DFT results

With r2SCAN with HSE06 band edges, we obtain for As on F's site in CaF2 in Fm-3m a ZPL position for hole capture by a center of charge +1 of 5.07 eV, a reorganisation energy λ for hole capture by a centre of charge +1 of 2.65 eV, an avg. phonon energy (h⁺ capture at q = +1) of 36 meV, a classical activation energy for non-radiative capture of a hole by the defect with charge +1 of 0.55 eV and a full width at half maximum of the emission band at room temperature for hole capture at charge +1 of 0.94 eV.